## tetragonal Ba10InGa (I4/mmm, #139)
HSE results
DOS near E_F (about ±0.4 eV): 1.199 states/eV per atom
highest zone-center phonon frequency of the computed cell: 96.81 cm⁻¹
energy relative to the composition-weighted average of Ba5Ga and Ba5In in their P4/mmm forms: 3.384 meV per atom